*CH3C(O)2CHC(CH2)O + *O → *CH3C(O)2CHC(CH)O + *OH on Ru(10-11) was studied in r2SCAN+rVV10//rev-vdW-DF2 (remark: the same calculation in rev-vdW-DF2 missed its lab check; close to its periodic image, so may depend on the cell's size), where its E_act vs. separately adsorbed reactants equals 1.61 eV.

Within RPBE//rev-vdW-DF2, *H2O + *F → *HF + *OH on Ir(211) (remark: the saddle is mainly another motion than the bond's breaking) is found to have an E_act vs. separately adsorbed reactants of 0.39 eV.

*MoO(OH)Br2 + *H → *MoOBr2 + *H2O on Mo(321) was studied in r2SCAN+rVV10//rev-vdW-DF2 (remark: the same calculation in rev-vdW-DF2 missed its lab check; only an estimate, as no saddle converged; further bonds break past the saddle; the top lies below the separated reactants or products), where its E_act vs. separately adsorbed reactants equals 1.32 eV.

Within optB88-vdW//rev-vdW-DF2, *CH2CH(CH)O + *O → *CH2CH(C)O + *OH on Rh(211) (remark: the same calculation in rev-vdW-DF2 missed its lab check) is found to have an E_act vs. separately adsorbed reactants of 1.38 eV.